Calculated properties

compound	symmetry	method	remark	result
AgCa2In	Fm-3m	r2SCAN meta-GGA	-	real relative permittivity (n² − k²) at 633 nm -1.9; optical dielectric constant (imaginary part, 633 nm) 4.5
MnNdRbTe3	Cmcm	r2SCAN+rVV10 shifted to the HSE06 gap	4f levels left out	calculated onset–gap separation (E_onset − E_gap) 0.25 eV; energy at which direct absorption first reaches 10 per micrometre 2.54 eV; direct absorption coefficient at 589 nm 0.00 per μm; photovoltaic efficiency limit of a 0.5 μm film from direct optical transitions 14.0 %
CoSn8Y4	Pmm2	r2SCAN meta-GGA	-	elastic modulus c44 36.2 GPa; elastic modulus c55 38.2 GPa; elastic modulus c66 54.9 GPa
Gd2ZrO5	Cmcm	r2SCAN meta-GGA	-	V_zz at the Gd nucleus 12.2 ×10²¹ V/m²; EFG asymmetry parameter η at the Gd site 0.67; Gd quadrupolar coupling constant C_Q (absolute value) 375 MHz; frequency of the uppermost Gd NQR line 201 MHz; V_zz at the Zr nucleus 8.54 ×10²¹ V/m²; EFG asymmetry parameter η at the Zr site 0.99
As2PaRb	R-3m	r2SCAN+rVV10	-	electron effective mass in the ab plane 11 m_e; m_e*[001] 4.5 m_e
LiO4PdRh	Imma	r2SCAN meta-GGA	-	formation energy -1.1 eV per atom
NbS3SeTa9	P4mm	r2SCAN+rVV10	-	450 nm reflectance 44 %; 550 nm reflectance 53 %; 633 nm reflectance 55 %; 650 nm reflectance 55 %
AgBaSbSe3	P21/m	r2SCAN + SOC	-	spin-orbit-induced spin splitting in the valence band 0.00 meV; k-linear spin-splitting coefficient of the valence band 0.00 eV Å; magnitude of the conduction-band spin splitting 0.00 meV; spin-splitting parameter α of the conduction band 0.00 eV Å
CuO9P2Zn3	C2/m	r2SCAN meta-GGA	-	Bader partial charge averaged over Cu sites 1.32 e; Bader partial charge averaged over Zn sites 1.39 e; Bader partial charge averaged over P sites 3.88 e; Bader partial charge averaged over O sites -1.47 e
La2NiRhSn4	Amm2	r2SCAN meta-GGA	-	elastic modulus c11 144 GPa; elastic modulus c12 45.2 GPa; elastic modulus c13 76.9 GPa; elastic modulus c22 120 GPa; elastic modulus c23 64.9 GPa; elastic modulus c33 130 GPa
BrSeTe	Cmcm	r2SCAN+rVV10	-	V_zz at the Te nucleus -69.7 ×10²¹ V/m²; EFG asymmetry parameter η at the Te site 0.01; V_zz at the Se nucleus -7.11 ×10²¹ V/m²; EFG asymmetry parameter η at the Se site 0.95; V_zz at the Br nucleus -28.1 ×10²¹ V/m²; EFG asymmetry parameter η at the Br site 0.44
LaS4Ta	I41/amd	r2SCAN+rVV10	-	energy offset between the first and second valence bands 0.24 eV